DFT results

La3Sc4Ga4 (Immm) / DFT-r2SCAN / elastic constant (C11): 103 GPa / elastic constant (C12): 50.7 GPa / elastic constant (C13): 30.3 GPa / elastic constant (C22): 66.3 GPa / elastic constant (C23): 38.8 GPa / elastic constant (C33): 129 GPa
ZnNiLa (C2/m) / DFT-r2SCAN / elastic constant (C11): 80.0 GPa / elastic constant (C12): 54.2 GPa / elastic constant (C13): 32.8 GPa / elastic constant (C22): 115 GPa / elastic constant (C23): 47.3 GPa / elastic constant (C33): 103 GPa
Mn₈Nb₃Sc (Cm) / DFT-r2SCAN / elastic constant (C44): 87.2 GPa / elastic constant (C55): 83.1 GPa / elastic constant (C66): 95.6 GPa / elastic constant (C15): -2.6 GPa / elastic constant (C25): 1.4 GPa / elastic constant (C35): 5.5 GPa
C₁₆H₁₇NO₂S (P2₁) / r²SCAN+rVV10 / elastic constant (C11): 14.0 GPa / elastic constant (C12): 8.0 GPa / elastic constant (C13): 8.7 GPa / elastic constant (C22): 14.0 GPa / elastic constant (C23): 10.4 GPa / elastic constant (C33): 21.1 GPa
NiNbTi (Fmmm) / DFT-r2SCAN / elastic constant (C44): 46.4 GPa / elastic constant (C55): 84.6 GPa / elastic constant (C66): 34.8 GPa
Zn₈CuPt₂ (Immm) / DFT-r2SCAN / elastic constant (C11): 191 GPa / elastic constant (C12): 101 GPa / elastic constant (C13): 134 GPa / elastic constant (C22): 115 GPa / elastic constant (C23): 106 GPa / elastic constant (C33): 147 GPa
Ir₂Ca₂P (C2/c) / DFT-r2SCAN / elastic constant (C11): 174 GPa / elastic constant (C12): 83.5 GPa / elastic constant (C13): 98.5 GPa / elastic constant (C22): 119 GPa / elastic constant (C23): 57.9 GPa / elastic constant (C33): 178 GPa
MnCO₃ (Pnma) / r²SCAN+U / elastic constant (C44): 67.8 GPa / elastic constant (C55): 39.1 GPa / elastic constant (C66): 36.1 GPa